DFT results

As measured, ZnS (cubic, F-43m) has a band gap of 3.68 eV (298 K). HSE06@PBE predicts that zinc sulfide (ZnS) (space group P6₄22) has a calculated E_g^dir of 2.897 eV.

HSE gives ScBN₂ (space group P4/mmm) a calculated band gap E_g of 0.00 eV.

GGA-PBEsol gives InGaAl2SbAs3 (space group Pm) a V/N of 25.6 Å^3/atom.

r²SCAN gives Si₂CGe (space group R3m) a D(E_F) of 0.158 states/eV per atom and a mean carrier speed at the Fermi energy of 6.542 10⁵ m/s.